When the (10-10) surface of hcp La (P63/mmc) (6.3 Å film) is calculated with revPBE+D3(BJ), the workfunction is 2.91 eV. Measurements on La (α, hexagonal, P63/mmc) find a work function of 3.5 eV.